{"formula": "Al2GaTa", "sg": "I4/mmm", "xc": "r²SCAN", "net magnetization [μ_B/atom]": 0.0}
{"formula": "Li2CoPO4F", "sg": "Pnma", "xc": "r²SCAN+U+rVV10", "mass density [g/cc]": 3.48, "E_hull (compound itself excluded from the hull) [meV/atom]": 2}
{"formula": "WNiSr2O6", "sg": "I4/m", "xc": "r²SCAN+U", "mass density [g/cc]": 6.94, "observed": "WNiSr2O6 (tetragonal double perovskite, I4/m): density = 6.97 g/cm³ (powder, nanostructure, 292 K, X-ray density, nanocrystalline, 49 nm crystallites, XRD Rietveld refinement)"}
{"formula": "CaTl4Rb4O5", "sg": "C2/m", "xc": "r²SCAN+rVV10", "mass density [g/cc]": 6.49, "E_hull (compound itself excluded from the hull) [meV/atom]": 141, "cohesion energy [eV atom⁻¹]": 3.37}
{"formula": "Au7BaAs", "sg": "Pmmn", "xc": "r²SCAN", "K_0 [GPa]": 92}
{"formula": "AlCa9BaLi", "sg": "I-4m2", "xc": "r²SCAN", "E_f [eV atom⁻¹]": 0.0}
{"formula": "BeLiPO4", "sg": "I-4", "xc": "r²SCAN", "E_f [eV atom⁻¹]": -2.7}
{"formula": "HfSeBr2", "sg": "C2/m", "xc": "HSE", "calculated E_gap [eV]": 2.2}
{"formula": "PdAgKI6", "sg": "P-31c", "xc": "HSE", "calculated minimum direct band gap [eV]": 0.54}
{"formula": "Au3KS2", "sg": "P-3m1", "xc": "HSEsol", "calculated minimum direct band gap [eV]": 2.54, "calculated SOC-corrected band gap [eV]": 1.83, "mass density [g/cc]": 7.20, "E_hull (compound itself excluded from the hull) [meV/atom]": 1}
{"formula": "ZrSc2Cl4", "sg": "C2/m", "xc": "r²SCAN", "E_f [eV atom⁻¹]": -1.9}
{"formula": "NbMnPb2O6", "sg": "P1", "xc": "r²SCAN+rVV10", "volume [Å³/atom]": 13}
{"formula": "MgCuO2", "sg": "Pmma", "xc": "r²SCAN", "volume [Å³/atom]": 9}
{"formula": "MnMoN2", "sg": "P63/mmc", "xc": "r²SCAN", "maximum atomic magnetic moment μ_max [μ_B]": 3.92, "magnetization [T]": 0.00, "energy gain of the FM state over the most stable alternative spin configuration [meV per magnetic atom]": -166}
{"formula": "CsAgCl2", "sg": "C2/c", "xc": "DD-r²SCANH with spin-orbit coupling", "offset of the lowest direct gap above the band gap computed with DD-r²SCANH [eV]": 0.07}
{"formula": "TcNiF6", "sg": "Pn-3", "xc": "r²SCAN+U", "mass density [g/cc]": 4.22, "E_hull (compound itself excluded from the hull) [meV/atom]": 14}